First-principles data

Q: What does PBEsol+DMFT give for Zr$_{4}$VMo$_{5}$Ir$_{2}$ (Amm2, orthorhombic) ([100], [001] shear strain component = +3.6%)?
A: The largest paramagnetic-state d-shell local moment at long times is 0.199 μB, the max. instantaneous d moment is 1.872 μB and the quasiparticle mass enhancement is 1.082.

Task: estimate the PBEsol+DMFT result for Ta$_{4}$Pd (I4/m, tetragonal) (under 2.5 GPa).
Answer: largest paramagnetic-state d-shell local moment at long times 0.029 μB, max. instantaneous d moment 0.864 μB and quasiparticle mass enhancement 1.006

Q: What does PBEsol+DMFT give for C$_{10}$H$_{10}$Br$_{2}$N$_{2}$Pd (C2/m, monoclinic)?
A: The largest paramagnetic-state d-shell local moment at long times is 0.000 μB and the max. instantaneous d moment is 0.819 μB.

Task: estimate the PBEsol+DMFT result for Nb$_{2}$CrFe$_{3}$ (P6$_{3}$/mmc, hexagonal) (uniaxial [0001] strain of +2.4%).
Answer: largest paramagnetic-state d-shell local moment at long times 0.543 μB, max. instantaneous d moment 2.041 μB and quasiparticle mass enhancement 1.527

Task: estimate the PBEsol+DMFT result for Cs$_{2}$CaMn$_{2}$Te$_{4}$ (C2/m, monoclinic).
Answer: largest paramagnetic-state d-shell local moment at long times 4.794 μB and max. instantaneous d moment 4.816 μB

Task: estimate the PBEsol+DMFT result for CoPd5 (P-6m2).
Answer: largest paramagnetic-state d-shell local moment at long times 1.851 μB and max. instantaneous d moment 2.033 μB

Q: What does PBEsol+DMFT give for γ-molybdenum monocarbide (P$\bar{6}$m2, hexagonal)?
A: The largest paramagnetic-state d-shell local moment at long times is 0.030 μB, the max. instantaneous d moment is 1.704 μB and the quasiparticle mass enhancement is 1.061.

Q: What does PBEsol+DMFT give for NbCo$_{6}$Ti$_{5}$ (Cmmm, orthorhombic)?
A: The largest paramagnetic-state d-shell local moment at long times is 0.585 μB, the max. instantaneous d moment is 1.770 μB and the quasiparticle mass enhancement is 1.782.

Q: What does PBEsol+DMFT give for Zr$_{6}$CrAs$_{2}$ (P$\bar{6}$2m, hexagonal) (under 5 GPa)?
A: The largest paramagnetic-state d-shell local moment at long times is 0.314 μB, the max. instantaneous d moment is 2.014 μB and the quasiparticle mass enhancement is 1.060.

Task: estimate the PBEsol+DMFT result for MgPd$_{4}$O$_{8}$ (R$\bar{3}$m, rhombohedral).
Answer: largest paramagnetic-state d-shell local moment at long times 1.691 μB and max. instantaneous d moment 1.770 μB

Q: What does PBEsol+DMFT give for VTi$_{2}$Pt$_{2}$S$_{10}$ (P$\bar{3}$m1, trigonal)?
A: The largest paramagnetic-state d-shell local moment at long times is 0.920 μB, the max. instantaneous d moment is 1.955 μB and the quasiparticle mass enhancement is 1.639.

Task: estimate the PBEsol+DMFT result for Cr$_{2}$Co$_{3}$Cu (P4/mmm, tetragonal).
Answer: largest paramagnetic-state d-shell local moment at long times 0.352 μB, max. instantaneous d moment 2.011 μB and quasiparticle mass enhancement 1.503

Task: estimate the PBEsol+DMFT result for SnV$_{4}$CGe$_{4}$ (I$\bar{4}$m2, tetragonal).
Answer: largest paramagnetic-state d-shell local moment at long times 2.043 μB and max. instantaneous d moment 2.633 μB

Task: estimate the PBEsol+DMFT result for Sc$_{7}$Ni$_{2}$Te$_{2}$ (Imm2, orthorhombic) (uniaxial [100] strain of +1.5%).
Answer: largest paramagnetic-state d-shell local moment at long times 0.031 μB, max. instantaneous d moment 1.035 μB and quasiparticle mass enhancement 1.024

Q: What does PBEsol+DMFT give for AuCd-type MoIr?
A: The largest paramagnetic-state d-shell local moment at long times is 0.100 μB, the max. instantaneous d moment is 1.763 μB and the quasiparticle mass enhancement is 1.074.

Q: What does PBEsol+DMFT give for CoPdNi (Imm2, orthorhombic)?
A: The largest paramagnetic-state d-shell local moment at long times is 1.612 μB, the max. instantaneous d moment is 1.877 μB and the quasiparticle mass enhancement is 4.319.

Q: What does PBEsol+DMFT give for FeCoNi$_{6}$ (P4/mmm, tetragonal)?
A: The largest paramagnetic-state d-shell local moment at long times is 2.532 μB and the max. instantaneous d moment is 2.760 μB.

Task: estimate the PBEsol+DMFT result for Co$_{5}$Ge (P$\bar{3}$m1, trigonal) (under 2.5 GPa).
Answer: largest paramagnetic-state d-shell local moment at long times 1.513 μB, max. instantaneous d moment 1.834 μB and quasiparticle mass enhancement 4.116

Q: What does PBEsol+DMFT give for Mo$_{2}$Ir$_{3}$Co$_{3}$ (Pm, monoclinic) (uniaxial [100] strain of +1%)?
A: The largest paramagnetic-state d-shell local moment at long times is 0.471 μB, the max. instantaneous d moment is 1.769 μB and the quasiparticle mass enhancement is 1.463.

Task: estimate the PBEsol+DMFT result for FePt$_{4}$Pd$_{4}$ (I4/mmm, tetragonal) (using the FePt$_{4}$Ni$_{4}$ cell parameters).
Answer: largest paramagnetic-state d-shell local moment at long times 2.779 μB and max. instantaneous d moment 2.940 μB

Task: estimate the PBEsol+DMFT result for YCoNi$_{3}$Sn$_{6}$ (Cm, monoclinic) (-2% equibiaxial strain in (001)).
Answer: largest paramagnetic-state d-shell local moment at long times 0.135 μB, max. instantaneous d moment 1.332 μB and quasiparticle mass enhancement 1.175

Q: What does PBEsol+DMFT give for NbCu$_{3}$Al$_{2}$ (P6$_{3}$/mmc, hexagonal)?
A: The largest paramagnetic-state d-shell local moment at long times is 0.187 μB, the max. instantaneous d moment is 1.781 μB and the quasiparticle mass enhancement is 1.098.

Q: What does PBEsol+DMFT give for vanadium monoboride (I4$_{1}$/amd, tetragonal) (under 10 GPa)?
A: The largest paramagnetic-state d-shell local moment at long times is 0.064 μB, the max. instantaneous d moment is 1.759 μB and the quasiparticle mass enhancement is 1.172.

Q: What does PBEsol+DMFT give for NbW$_{2}$Mo$_{3}$Co$_{7}$ (R3m, rhombohedral) (-2.4% equibiaxial strain in (0001))?
A: The largest paramagnetic-state d-shell local moment at long times is 0.396 μB, the max. instantaneous d moment is 1.782 μB and the quasiparticle mass enhancement is 1.372.